Calculated properties

LDA run on SrHN in Cmcm finished: hole effective mass (harmonic mean over directions) = 0.510 mₑ
r²SCAN run on calcium tungsten oxide (Ca2WO5) in C2 (remark: doubtful) finished: hole effective mass (harmonic mean over directions) = 2.430 mₑ
r²SCAN run on LaPtSbO6 in P312 (remark: doubtful) finished: hole effective mass (harmonic mean over directions) = 2.212 mₑ
PBEsol run on SrB2C2 in I4/mcm finished: hole effective mass (harmonic mean over directions) = 0.513 mₑ, polycrystalline shear modulus in the Voigt-Reuss-Hill approximation = 96.82 GPa, polycrystalline Young's modulus (Hill) = 234.5 GPa, C11 = 383.9 GPa, C12 = 196.5 GPa, C13 = 26.09 GPa